DFT results

[RPBE + defect scattering theory] ruthenium aluminide (Pm-3m), substitutional iron on the aluminum site (remark: not checked against measurements): Δρ0/c in the dilute limit = 6.02 μΩ cm per at.%